At the r2SCAN+U level, MnNi3O4 (I4/mmm) shows a net magnetic moment of 0.00 μB per atom. According to r²SCAN, Rb2Ge2O5 (R32) has a net magnetic moment of 0.00 μB per atom. According to r2SCAN+rVV10, InNaTe2 (Pna21) has a net magnetic moment of 0.00 μB per atom. At the GGA-PBE level, Hf2SbN2 (I4/mmm) shows a net magnetic moment of 0.00 μB per atom. According to r²SCAN, CuCsTeO3 (P21/m) has a net magnetic moment of 0.00 μB per atom. According to r²SCAN, Al3Cu2Si3P8 (P-4) has a net magnetic moment of 0.00 μB per atom. According to r2SCAN+D4, GaGe2As (R3m) has a net magnetic moment of 0.00 μB per atom. At the r²SCAN level, MgLi6O4 (R-3m) shows a net magnetic moment of 0.00 μB per atom. According to r²SCAN, YbCoIn5 (P4/mmm) has a net magnetic moment of 0.00 μB per atom. At the GGA-PBEsol level, AlTc2B2 (P4/mbm) shows a net magnetic moment of 0.00 μB per atom. At the r2SCAN+rVV10 level, Sr4OI6 (P63mc) shows a net magnetic moment of 0.00 μB per atom. According to r²SCAN, K2BaPt3P3 (P-6m2) has a net magnetic moment of 0.00 μB per atom. At the r2SCAN+rVV10 level, TiAs2O5 (Cc) shows a net magnetic moment of 0.00 μB per atom. According to GGA-PBE, BiMn (P63/mmc) has a net magnetic moment of 1.75 μB per atom. Measurements on it find a saturation moment per atom of 1.9 μB (low-temperature phase (LTP), low temperature, approximate, magnetometer). At the r2SCAN+rVV10 level, TmAgTe2 (P-3m1) (remark: 4f moments left out) shows a net magnetic moment of 0.00 μB per atom. At the GGA-PBE level, BeScC (P63/mmc) shows a net magnetic moment of 0.00 μB per atom. According to r2SCAN+rVV10, AlNaPo2 (I4/mcm) has a net magnetic moment of 0.00 μB per atom. According to r²SCAN, ZnLi2Si (P63/mmc) has a net magnetic moment of 0.00 μB per atom. At the r2SCAN+rVV10 level, Li4PCl (I41/a) shows a net magnetic moment of 0.00 μB per atom. According to r2SCAN+rVV10, Ti2CSb2 (I4/mmm) has a net magnetic moment of 0.00 μB per atom. At the r2SCAN+rVV10 level, ZrTe4 (P4/mcc) shows a net magnetic moment of 0.00 μB per atom. At the r2SCAN+rVV10 level, IrBa2H5 (I4mm) shows a net magnetic moment of 0.00 μB per atom. At the r2SCAN+rVV10 level, SnHgF6 (R-3) shows a net magnetic moment of 0.00 μB per atom. According to r²SCAN, Al4GaW (P6322) has a net magnetic moment of 0.00 μB per atom.